Compound & Symmetry & System & Functional & Remark & Formation energy E$_{f}$ [eV] \\
\hline
InNiSn & F-43m & neutral In-on-Ni antisite, 24-atom cell, from the pure elements & HSE06 & doubtful: it includes the strain energy of another functional's geometry & 2.07 \\